First-principles data

When the (11-20) surface of Mg3BN3 (P63/mmc) is calculated with r²SCAN+rVV10, the surface energy is 1.32 J/m2.
We ran r²SCAN+rVV10 on the (11-23) surface of GdHg8Zn7PSe8S7 (R3m) and found that its surface energy is 0.53 J/m2.
When the (110) surface of YPd4AgHg (I-4m2) is calculated with DFT (r2SCAN), the surface energy is 1.14 J/m2.
When the monoclinic Ca2Zr3O8 (111) surface (C2/m) is calculated with DFT (r2SCAN), the surface energy is 0.94 J/m2.
When the (01-12) surface of KTh2(PO4)3 (R-3c) is calculated with DFT (r2SCAN) (remark: may be polar), the surface energy is 0.90 J/m2.
When the (001) surface of Ag2HgGeTeSe3 (Cm) is calculated with r²SCAN+rVV10, the surface energy is 0.35 J/m2.
We ran r²SCAN+rVV10 on the trigonal MgCd3Sb8Si2Br16 (0001) surface (P3m1) and found that its surface energy is 0.10 J/m2.
We ran r²SCAN+rVV10 on the monoclinic ScHf2Ge4VSe12 (20-1) surface (C2) and found that its surface energy is 0.49 J/m2.
When the trigonal PdTeSe (0001) surface (P3m1) is calculated with r²SCAN+rVV10, the surface energy is 0.38 J/m2.
When the (001) facet of monoclinic AlPS4 (aluminium thiophosphate) (C2/m) is calculated with r²SCAN+rVV10, the surface energy is 0.14 J/m2.
We ran DFT (r2SCAN) on the monoclinic Mg5Zn2O7 (401) surface (C2/m) and found that its surface energy is 1.01 J/m2.
When the monoclinic Sc15VRu8OsPt7 (010) surface (Cm) is calculated with DFT (r2SCAN), the surface energy is 1.95 J/m2.
We ran DFT (r2SCAN) on the cubic strontium titanium trioxide (110) surface (Pm-3m) and found that its surface energy is 1.22 J/m2.
When the hexagonal TaNb2SnC2 (10-10) surface (P6_3/mmc) is calculated with DFT (r2SCAN), the surface energy is 1.68 J/m2.
When the (111) surface of Hf2AlGe (Amm2) is calculated with DFT-PBEsol, the surface energy is 1.77 J/m2.
When the (10-10) surface of RbBa6SrBi3Te3 (R3) is calculated with r²SCAN+rVV10 (remark: may be polar), the surface energy is 0.60 J/m2.
When the monoclinic Ba16TiOsW6O40 (100) surface (Cm) is calculated with DFT (r2SCAN), the surface energy is 0.63 J/m2.
When the monoclinic Lu4Hf6Ga2N5 (20-5) surface (C2/m) is calculated with DFT-PBEsol, the surface energy is 2.02 J/m2.
We ran DFT (r2SCAN) on the (210) surface of RbPaO3 (Pm-3m) and found that its surface energy is 1.12 J/m2.
When the (401) surface of LuZr2NiPt2Sn2Bi (C2221) (no spin) is calculated with DFT (r2SCAN), the surface energy is 1.66 J/m2.
When the orthorhombic CaReO4 (010) surface (Cmcm) is calculated with DFT (r2SCAN), the surface energy is 0.64 J/m2.
We ran DFT (r2SCAN) on the hexagonal NdB3N4 (0001) surface (P-62c) and found that its surface energy is 0.81 J/m2.
We ran DFT (r2SCAN) on the (2-1-13) surface of Ta13ZnC14 (R-3) and found that its surface energy is 1.84 J/m2.
We ran DFT (r2SCAN) on the (112) surface of Ag7InP8N16 (P-4) (remark: may be polar) and found that its surface energy is 1.17 J/m2.
We ran r²SCAN+U+rVV10 on the (110) surface of BiCu2O4 (I41/a) and found that its surface energy is 1.12 J/m2.
When the trigonal CaCd2Si2I6F8 (0001) surface (P-3) is calculated with DFT (r2SCAN), the surface energy is 0.01 J/m2.
We ran r²SCAN+U+rVV10 on the (110) surface of MoSiO5 (Pnma) and found that its surface energy is 0.57 J/m2.
When the hexagonal Nb3AsS3 (11-20) surface (P6_3/m) is calculated with r²SCAN+rVV10, the surface energy is 1.14 J/m2.
We ran r²SCAN+rVV10 on the rhombohedral Bi12Se19 (0001) surface (R-3m) and found that its surface energy is 0.14 J/m2.
We ran r²SCAN+rVV10 on the monoclinic As2Se2S (20-1) surface (C2/m) and found that its surface energy is 0.31 J/m2.
When the rhombohedral Rh2Ge3Te3 (0001) surface (R-3) is calculated with r²SCAN+rVV10, the surface energy is 1.05 J/m2.
We ran DFT (r2SCAN) on the (211) surface of CoNi12Ga2Sb (I4/mmm) and found that its surface energy is 2.01 J/m2.